First-principles data

r2SCAN predicts that polar orthorhombic (Pca21) Hf₀.₅Zr₀.₅O₂ with Tm on 6.25% of the cation sites and compensating vacancies on 1.56% of the O sites (relaxed lattice parameters and positions (zero stress), one Hf₁₅Zr₁₅Tm₂O₆₃ SQS, no configurational averaging) (remark: not checked against measurements) has a mean optical permittivity of 4.80.

LDA predicts that Y,V-codoped polar orthorhombic HfO₂ (Pca2₁) with 9.38% Y and 9.38% V on the cation sites (relaxed lattice parameters and positions (zero stress), one Hf₂₆Y₃V₃O₆₄ SQS, no configurational averaging) (remark: not checked against measurements) has a mean optical permittivity of 5.51.

PBEsol predicts that tetragonal P42/nmc Hf₀.₅Zr₀.₅O₂ with Mg and Ta substituting 3.12% and 6.25% of the cations, respectively (relaxed lattice parameters and positions (zero stress), one Zr₁₅Hf₁₄Ta₂MgO₆₄ SQS, no configurational averaging) (remark: not checked against measurements; the tetragonal cell is distorted, and is tetragonal only on average) has a mean optical permittivity of 5.36.